Simulation summary

compound  space group  system  experiment  method  remark  net spin moment [μB per atom]
post-perovskite CaRhO3  -  -  -  DFT-LDA  -  0.12
CoPd5Br2  -  freestanding sheet  -  HSE06 hybrid DFT  -  0.62
CrAuZn2  P4/mmm  -  -  r2SCAN+rVV10  not the ground state  0.93
FeNiB2  No. 38  +0.75% uniaxial strain along [100]  -  DFT (PBE)  -  0.29
CoMnSb  I-4m2  -  CoMnSb (Fm-3m superstructure of C1b): saturation moment per atom = 1.27 μB (stoichiometric bulk sample)  SCAN  not the ground state  0.00
VSn4S9Se  No. 156  +2.4% biaxial strain in the (0001) plane  -  DFT (PBEsol)  -  0.07
Pb2NbTiO6  No. 123  +3% uniaxial strain along [110]  -  r2SCAN meta-GGA  -  0.07
Ba4MnOs2O12  R3m  -  -  r2SCAN meta-GGA  -  0.16
Fe2CoPd2Ni  No. 38  +3% uniaxial strain along [010], other dimensions held  -  DFT (PBE)  -  1.51
B2 CoFe  No. 221  -  saturation moment per atom = 2.4 μB (nearly complete atomic order)  DFT (PBEsol)  -  2.24
TiCo2Al  No. 123  +3% biaxial strain in the (110) plane  unstrained TiCo2Al (Fm-3m): saturation moment per atom = 0.177 μB (at 4.2 or 5 K)  PBE+D2  -  0.21
CdNi2Cl6  -  sheet  -  PBEsol+U  -  0.44
NaAg2FeO3  No. 136  -  -  r2SCAN meta-GGA  -  0.00
Li2MnCoAs2  No. 115  +1.6% uniaxial strain along [100], other dimensions held  -  DFT (PBE)  doubtful  0.24
Li4TaCo3O8  No. 166  -3% uniaxial strain along [0001]  -  RPBE  -  0.62
VPtSSe3  No. 156  +0.8% biaxial strain in the (0001) plane  -  PBE+D3(BJ)  -  0.20